Calculated properties

| Crystal | Space group | Theory | Result |
|---|---|---|---|
| Sc2O2S | P63/mmc, hexagonal | DD-r2SCANH | calculated band gap Eg 3.59 eV |
| TiN: the TiN(001) surface with 2 O and 1 H added, and 1 N removed, structure ea1185 | - | PBEsol | E − E_start 0.14 eV |